Computed values

LAK gives magnesium zirconium vanadium nitride (Mg2ZrVN4) (P2/m) a density of states within about 0.2 eV of the Fermi level of 0.394 states/eV per atom.
GW (G₀W₀@HSE06) gives lanthanum yttrium indium oxide (LaYIn2O6) (P4/mmm) a calculated band gap of 3.26 eV.
r2SCAN meta-GGA predicts that the Ni-Ag-Sn compound Ni3AgSn3 (Cm) has a density of 8.847 g/cm³, a mean distance to the nearest neighbour of 2.562 Å, a lattice constant a of 12.13 Å, a lattice constant b of 4.109 Å, a lattice constant c of 5.063 Å and a β of the conventional cell of 107.8 °.
HSE06 hybrid DFT predicts that Cd4GeSiO8 (P2/m) (at the lattice parameters of Cd4SnSiO8) has a calculated smallest direct gap of 2.062 eV.
DFT (PBEsol) gives InGa3Se4Te2 (Cm) a calculated smallest direct gap of 0.521 eV.
vdW-DF-cx predicts that NaCu3ZrSe2S2 (Cmm2) has a hole mass (harmonic mean over directions) of 1.034 m_e.
HSE06 hybrid DFT gives magnesium zinc cadmium oxide (Mg4ZnCdO6) (C2) a volume of 10.1 Å³/atom.
PET-OMat-S (machine-learned potential) predicts that the Mn-Fe-Co compound Mn3Fe2Co2 (Cm) has a formation energy of 0.07 eV/atom.
N12 gives CAsF5N2OTe2 (P2_1/c) an electron effective mass of 3.89 m_e.
PET-OMat-S (machine-learned potential) gives MgIn2S3 (P-3m1) a lowest optical phonon at the zone centre (negative if imaginary) of -164.4 cm⁻¹.
HSE06 hybrid DFT predicts that CsIBr6 (P-1) (input structure in space group P-1) (remark: doubtful: it relaxed to a cell whose proportions differ from the given one's by over 8%) has a calculated smallest direct gap of 3.125 eV.
PBEsol+DMFT predicts that the Ba-Ru-Ga compound BaRuGa6 (P4/mmm) has a calculated band gap of 0.00 eV.